Within r²SCAN, an In atom (with a share of the trapped electrons; neighbours O at 2.11, 2.14, 2.16 and 2.19 Å; nearest metal In at 2.85 Å; 4.11 Å from the defect) at interstitial H (charge -1; as a hydroxyl; nearest metals Ga at 2.2 Å, In at 2.6 Å, In at 2.6 Å, Zn at 2.9 Å and In at 3.4 Å) in melt-quenched amorphous InGaZnO₄ (quench rate 270 K/ps) (remark: not checked against measurements; a learned potential made the glass; it may ionize in a larger cell; metals trap two of the electrons, and in HSE06 such forms are almost never as stable as charge +1; without the cell's charged background, about 0.2 eV higher per unit of positive charge; with the core hole its sign may differ) is found to have an initial-state chemical shift of the In 1s binding energy from its mean in the defect-free film of 0.28 eV and an initial-state chemical shift of the In 1s XPS binding energy from the same atom's defect-free value of 0.22 eV. Within r²SCAN, an In atom (bonded to 5 O; 2.57 Å from the defect) at an O vacancy (charge +2; the missing O was bonded to 4 In; nearest metals In at 2.3 Å, In at 2.3 Å, In at 2.5 Å, In at 2.6 Å and Ga at 3.7 Å) in amorphous multicomponent oxide with In, Ga and Zn cations in a mole ratio of 4:1:1 (remark: not checked against measurements; a learned potential made the glass; without the cell's charged background, about 0.2 eV higher per unit of positive charge; with the core hole its sign may differ) is found to have an initial-state chemical shift of the In 1s binding energy from its mean in the defect-free film of 0.34 eV and an initial-state chemical shift of the In 1s XPS binding energy from the same atom's defect-free value of 0.63 eV. Within r²SCAN, an In atom (bonded to 5 O; 3.74 Å from the defect) at an O vacancy (charge 0; the missing O was bonded to 1 In, 1 Ga and 1 Zn; nearest metals Zn at 1.5 Å, Ga at 1.7 Å, In at 2.7 Å, Zn at 3.2 Å and Zn at 3.4 Å) in amorphous multicomponent oxide with In, Ga and Zn cations in a mole ratio of 5:1:6 (remark: not checked against measurements; a learned potential made the glass; it may ionize in a larger cell; with the core hole its sign may differ) is found to have an initial-state chemical shift of the In 1s binding energy from its mean in the defect-free film of -0.08 eV and an initial-state chemical shift of the In 1s XPS binding energy from the same atom's defect-free value of -0.12 eV. An In atom (bonded to 5 O and 1 H; to 6 O without the defect; 2.19 Å from the defect) at an O vacancy holding one H (charge +1; as H on metal; the missing O was bonded to 2 In and 2 Zn; nearest metals Zn at 2.0 Å, In at 2.2 Å, In at 2.2 Å, Zn at 2.5 Å and Zn at 3.5 Å) in amorphous multicomponent oxide with In, Ga and Zn cations in a mole ratio of 2:1:1 was studied in r²SCAN (remark: not checked against measurements; a learned potential made the glass; without the cell's charged background, about 0.2 eV higher per unit of positive charge; with the core hole its sign may differ), where its initial-state chemical shift of the In 1s binding energy from its mean in the defect-free film equals 0.54 eV and its initial-state chemical shift of the In 1s XPS binding energy from the same atom's defect-free value equals 0.49 eV. An In atom (with a share of the trapped electrons; neighbours O at 2.04, 2.11 and 2.16 Å; nearest metal In at 2.84 Å; 3.18 Å from the defect) at interstitial H (charge -1; as a hydroxyl; nearest metals In at 2.6 Å, In at 2.6 Å, In at 2.7 Å, Ga at 2.8 Å and Ga at 2.9 Å) in amorphous In-Ga oxide (In:Ga = 3:1) was studied in r²SCAN (remark: not checked against measurements; a learned potential made the glass; it may ionize in a larger cell; metals trap two of the electrons, and in HSE06 such forms are almost never as stable as charge +1; without the cell's charged background, about 0.2 eV higher per unit of positive charge; with the core hole its sign may differ), where its initial-state chemical shift of the In 1s binding energy from its mean in the defect-free film equals 0.16 eV and its initial-state chemical shift of the In 1s XPS binding energy from the same atom's defect-free value equals -0.09 eV. Within r²SCAN, an In atom (neighbours O at 2.03, 2.04, 2.07 and 2.08 Å; nearest metal Ga at 3.01 Å; 2.4 Å from the defect) at an O vacancy (charge +2; the missing O was bonded to 2 In and 1 Zn; nearest metals In at 2.3 Å, In at 2.4 Å, Zn at 2.8 Å, In at 2.8 Å and In at 3.1 Å) in amorphous multicomponent oxide with In, Ga and Zn cations in a mole ratio of 2:1:2 (remark: not checked against measurements; a learned potential made the glass; without the cell's charged background, about 0.2 eV higher per unit of positive charge; with the core hole its sign may differ) is found to have an initial-state chemical shift of the In 1s binding energy from its mean in the defect-free film of 0.33 eV and an initial-state chemical shift of the In 1s XPS binding energy from the same atom's defect-free value of 0.59 eV. Within r²SCAN, an In atom (bonded to 5 O; 3.29 Å from the defect) at interstitial H (charge -1; as a hydroxyl; nearest metals Zn at 2.3 Å, Zn at 2.3 Å, Ga at 2.5 Å, Ga at 2.8 Å and In at 3.0 Å) in amorphous multicomponent oxide with In, Ga and Zn cations in a mole ratio of 1:1:2 (remark: not checked against measurements; a learned potential made the glass; metals trap two of the electrons, and in HSE06 such forms are almost never as stable as charge +1; without the cell's charged background, about 0.2 eV higher per unit of positive charge; with the core hole its sign may differ) is found to have an initial-state chemical shift of the In 1s binding energy from its mean in the defect-free film of 0.14 eV and an initial-state chemical shift of the In 1s XPS binding energy from the same atom's defect-free value of -0.13 eV. Within r²SCAN, an In atom (bonded to 5 O; to 6 O without the defect; 2.47 Å from the defect) at an O vacancy holding one H (charge -1; as H on metal; the missing O was bonded to 3 In; nearest metals In at 2.1 Å, In at 2.4 Å, In at 2.5 Å, In at 3.2 Å and In at 3.6 Å) in amorphous In2O3 (remark: not checked against measurements; a learned potential made the glass; it may ionize in a larger cell; metals trap two of the electrons, and in HSE06 such forms are almost never as stable as charge +1; includes a lasting rearrangement of the glass; without the cell's charged background, about 0.2 eV higher per unit of positive charge; with the core hole its sign may differ) is found to have an initial-state chemical shift of the In 1s binding energy from its mean in the defect-free film of 0.21 eV and an initial-state chemical shift of the In 1s XPS binding energy from the same atom's defect-free value of 0.18 eV.